Simulation summary

1. Nb2OF8 [P2/c], V_{F} center, Wyckoff site 4g, x = 0.46, y = 0.1, z = 0.08, growth conditions minimizing the defect's E_form: r²SCAN+rVV10 with HSE06 band edges energy of formation for net charge +1 with the electron chemical potential at the VBM -4.03 eV, energy of formation for net charge 0 with the electron chemical potential at the VBM 0.71 eV, energy of formation for net charge -1 with the electron chemical potential at the VBM 7.69 eV
2. ordered BeSe0.5S0.5 [I-42d], Be_{i} center, at the chemical potential limit most favorable to the defect: r²SCAN with HSE06 band edges (remark: further charges may be stable) energy of formation for net charge +2 with the electron chemical potential at the VBM -1.04 eV, energy of formation for net charge +1 with the electron chemical potential at the VBM 1.82 eV, energy of formation for net charge 0 with the electron chemical potential at the VBM 4.64 eV
3. 1T-zirconium disulphide, Ta_{Zr} center, at the chemical potential limit most favorable to the defect: r²SCAN+rVV10 with HSE06 band edges energy of formation for net charge +1 with the electron chemical potential at the VBM -0.83 eV, energy of formation for net charge 0 with the electron chemical potential at the VBM 0.54 eV, energy of formation for net charge -1 with the electron chemical potential at the VBM 2.56 eV
4. ordered MgTe0.25Se0.75 [R3m], Tb_{Mg} center, lattice site 3a (0 0 0.49), growth environment most favourable for its incorporation: r²SCAN+rVV10 with HSE06 band edges (remark: further charges may be stable) energy of formation for net charge +1 with the electron chemical potential at the VBM -0.53 eV, energy of formation for net charge 0 with the electron chemical potential at the VBM 1.51 eV, energy of formation for net charge -1 with the electron chemical potential at the VBM 4.45 eV